Simulation summary

Crystal  Case  Theory  Remark  Segregation energy from an interstitial site in bulk Rh (negative if bound) (most stable site) [eV]
C at the Σ11 (113)[1-10] symmetric tilt grain boundary in fcc Rh  one solute atom per 0.84 nm²  DFT-r2SCAN  this method missed its lab check  -0.30